Computed values

We ran CCSD(T)//ωB97X-D3(BJ) on gaseous ReMe3 (name: trimethylrhenium) and found that its vertical ionization energy is 6.58 eV.

We ran ωB97M-V//ωB97X-D3(BJ) on gaseous GaCl3(NHMe2) (name: trichloro(dimethylamine)gallium) (remark: not checked against measurements) and found that its vertical ionization energy is 10.91 eV, its adiabatic ionization energy (the cation is in loosely held pieces) is 9.38 eV, its adiabatic electron affinity is 0.60 eV and its anion vertical detachment energy is 2.42 eV.